According to r2SCAN+rVV10, Cs₂GeSe₃ (C2/m, no. 12) has an electron effective mass along an axis tilted 21 degrees from [101] of 1.3 mₑ, an electron effective mass along the b axis of 1.9 mₑ and a me* along [101̄] of 3.5 mₑ.